Computed values

ScAl intermetallic in Pm$\bar{3}$m, Ti impurity, chemical potentials bounded by the elemental phases or spontaneous vacancy formation, competing compounds not considered by PBEsol on r²SCAN geometries (remark: the same calculation in r2SCAN missed its lab check; this route is in doubt) => equilibrium activation energy for diffusion by the Sc vacancy mechanism, relative to its most stable site (Sc-rich limit) 3.88 eV, equilibrium E$_a$ for Al-vacancy-assisted diffusion from the ground-state site, Sc-rich 3.41 eV, equilibrium E$_a$ for Sc-vacancy-assisted diffusion from the ground-state site, Al-rich 2.06 eV, equilibrium activation energy for diffusion by the Al vacancy mechanism, relative to its most stable site (Al-rich limit) 5.33 eV